Simulation summary

rev-vdW-DF2 predicts that a pair of neighbouring C_Se substitutional defects in the same plane of a free-standing 2H-WSe2 monolayer (remark: not checked against measurements) has a formation energy when neutral (from graphite and solid Se) of 5.78 eV. r²SCAN on HSE06 geometries gives a cobalt substitutional on tin in cassiterite (tin dioxide) (charge -1, spin 2, about D2h symmetry, nucleus: O with 3 Sn at 2.06 to 2.07 Å, 4.65 Å from the atom with the most spin, mean of 2 alike) (remark: in a test radical the isotropic part was over 25% off the all-electron value) a ¹⁷O Fermi contact term of -2.15 MHz and an anisotropic ¹⁷O hyperfine coupling constant b (A∥ = a + 2b) of -0.45 MHz.